The V<sub>O</sub>–V<sub>O</sub> complex in theta-Al<sub>2</sub>O<sub>3</sub> (charge +1, spin 1/2, on the O site with 3 Al at a mean 1.83 Å and the O site with 3 Al at a mean 1.79 Å, about C1 symmetry, nucleus: O with 3 Al at 1.76 to 1.88 Å, 1.78 Å from the atom with the most spin) was studied in PBEsol on HSE06 geometries (remark: this charge is never the stable one), where its isotropic ¹⁷O hyperfine coupling a equals -10.1 MHz, its axial ¹⁷O hyperfine coupling b (A∥ = a + 2b) equals -4.06 MHz, its quadrupole coupling eQVzz/h of ¹⁷O equals 3.90 MHz and its net spin on the atom (in its Voronoi cell) equals 0.029 electrons.

Within hybrid DFT (HSE06), Y on Ti's site next to Y on Ti's site in anatase TiO2 (space group I41/amd) (charge -1, spin 1/2, about C1 symmetry, nucleus: O with 2 Ti at 2.05 to 2.25 Å and 1 Y at 2.37 Å, with the most spin) is found to have an isotropic ¹⁷O hyperfine coupling a of -47.5 MHz, an axial ¹⁷O hyperfine coupling b (A∥ = a + 2b) of -131 MHz, a quadrupole coupling eQVzz/h of ¹⁷O of -14.9 MHz, a field-gradient asymmetry η of 0.29, a net spin on the atom (in its Voronoi cell) of 0.903 electrons and a net s spin on the atom (in its PAW sphere) of 0.013 electrons.

The Y<sub>Hf</sub> defect in ordered Hf<sub>0.5</sub>Zr<sub>0.5</sub>O<sub>2</sub> (space group Pc) (polar orthorhombic phase, Hf and Zr in alternate (001) planes, charge +1, spin 1, about C1 symmetry, nucleus: O with 2 Zr at 2.11 to 2.16 Å, 1 O at 2.29 Å and 1 Y at 2.35 Å, 4.38 Å from the atom with the most spin) was studied in PBEsol on HSE06 geometries (remark: a lower, rearranged state exists; the defect's images may have set the spin's place), where its isotropic ¹⁷O hyperfine coupling a equals -15.8 MHz, its axial ¹⁷O hyperfine coupling b (A∥ = a + 2b) equals -32.1 MHz, its quadrupole coupling eQVzz/h of ¹⁷O equals -6.35 MHz and its net spin on the atom (in its Voronoi cell) equals 0.423 electrons.

Within hybrid DFT (HSE06), the In<sub>Ga</sub>–Ca<sub>Ga</sub> complex in beta-Ga<sub>2</sub>O<sub>3</sub> (space group C2/m) (charge +1, spin 1, on the Ga site with 6 O at a mean 2.00 Å and the Ga site with 6 O at a mean 2.00 Å, about C1 symmetry, nucleus: O with 2 Ga at 1.91 to 2.08 Å and 1 Ca at 2.32 Å, with the most spin) is found to have an isotropic ¹⁷O hyperfine coupling a of -27.5 MHz, an axial ¹⁷O hyperfine coupling b (A∥ = a + 2b) of -63.4 MHz, a quadrupole coupling eQVzz/h of ¹⁷O of -14.3 MHz, a field-gradient asymmetry η of 0.53, a net spin on the atom (in its Voronoi cell) of 0.860 electrons and a net s spin on the atom (in its PAW sphere) of 0.013 electrons.

The O<sub>i</sub>–Nb<sub>Zr</sub> complex in monoclinic ZrO<sub>2</sub> (space group P2<sub>1</sub>/c) (charge -2, spin 1/2, about C1 symmetry, nucleus: O with 2 Zr at 2.03 to 2.13 Å and 1 Nb at 2.06 Å, 2.06 Å from the atom with the most spin) was studied in DD-PBE0 on HSE06 geometries, where its isotropic ¹⁷O hyperfine coupling a equals 3.05 MHz, its axial ¹⁷O hyperfine coupling b (A∥ = a + 2b) equals -4.11 MHz, its quadrupole coupling eQVzz/h of ¹⁷O equals -1.69 MHz and its net spin on the atom (in its Voronoi cell) equals 0.037 electrons.

Within r2SCAN on HSE06 geometries, the N<sub>O</sub>–N<sub>O</sub> complex in magnesium oxide (MgO) (charge +1, spin 1/2, about D2h symmetry, nucleus: O with 6 Mg at 2.05 to 2.19 Å, 2.78 Å from the atom with the most spin, mean of 4 alike) (remark: this charge is never the stable one; in a test radical the isotropic part was over 25% off the all-electron value) is found to have an isotropic ¹⁷O hyperfine coupling a of 1.93 MHz and an axial ¹⁷O hyperfine coupling b (A∥ = a + 2b) of -1.84 MHz.

Within hybrid DFT (HSE06), the O<sub>i</sub>–Hf<sub>Si</sub> complex in quartz (SiO<sub>2</sub>) (space group P3<sub>2</sub>21) (charge +2, spin 1, about C1 symmetry, nucleus: O with 1 O at 1.22 Å and 1 Si at 1.90 Å, 1.22 Å from the atom with the most spin) is found to have an isotropic ¹⁷O hyperfine coupling a of -45.2 MHz, an axial ¹⁷O hyperfine coupling b (A∥ = a + 2b) of 33.3 MHz, a quadrupole coupling eQVzz/h of ¹⁷O of -10.1 MHz, a field-gradient asymmetry η of 0.25, a net spin on the atom (in its Voronoi cell) of 0.707 electrons and a net s spin on the atom (in its PAW sphere) of 0.014 electrons.

The V<sub>O</sub>–Ti<sub>Hf</sub> complex in zircon-type HfSiO<sub>4</sub> (charge -2, spin 1, about Cs symmetry, nucleus: O with 1 Si at 1.58 Å and 1 Hf at 1.99 Å, 2.89 Å from the atom with the most spin) was studied in hybrid DFT (HSE06), where its isotropic ¹⁷O hyperfine coupling a equals -4.12 MHz, its axial ¹⁷O hyperfine coupling b (A∥ = a + 2b) equals -0.86 MHz, its quadrupole coupling eQVzz/h of ¹⁷O equals -3.69 MHz, its field-gradient asymmetry η equals 0.33, its net spin on the atom (in its Voronoi cell) equals 0.013 electrons and its net s spin on the atom (in its PAW sphere) equals 0.001 electrons.